DFT results

ordered BiSb0.5As0.5 [R3m, #160], (10-17) slab by r2SCAN+rVV10 → surface energy 0.49 J/m²
BiYCa8S4F14 [P4mm, #99] by r2SCAN+rVV10 → volume 15.9 Å³ per atom
Li2O2 [P-6m2, #187] by DFT-r2SCAN → net magnetic moment 0.00 μB per atom
WTaB2 [Amm2, #38], gap: HSE06, wavelength: 193, period: 100, width: 30, height: 150 by Meep, on r2SCAN → wire-grid extinction ratio at 193 nm 25.6 dB, wire-grid transmittance at 193 nm 31 %
Mo4S7 [Pm, #6] by r2SCAN+rVV10 → bulk modulus 50 GPa
Cs3InAs2 [P21/c], temperature: 300 by Boltzmann equation in r2SCAN+rVV10 → mean lattice thermal conductivity at 300 K by the Boltzmann equation in r2SCAN 0.24 W/(m K), lattice thermal conductivity in its worst direction at 300 K by the Boltzmann equation in r2SCAN 0.23 W/(m K), ratio of the best direction's lattice thermal conductivity to the worst's at 300 K by the Boltzmann equation in r2SCAN 1.12, mean width of the phonons, as a share of their frequency, in r2SCAN with dispersion forces at 300 K 7.2 %
In3S4 [Cmmm, #65], (110) slab by DFT-r2SCAN → surface energy 0.21 J/m²
Pt3Na2Sb2O12 [P-1, #2] by r2SCAN+rVV10 → formation energy -1.22 eV per atom
Al6Au2Pt [I4/mmm, #139] by DFT-r2SCAN → volume 17.8 Å³ per atom
rock-salt SnAs, (110) slab by DFT-r2SCAN → work function 4.62 eV
Al3Zn3Ti2 [Pmmm, #47] by DFT-r2SCAN → bulk modulus 116 GPa
ZrAsTe [P4/nmm, #129] by r2SCAN+D4 → shear modulus 27 GPa, Young's modulus 67 GPa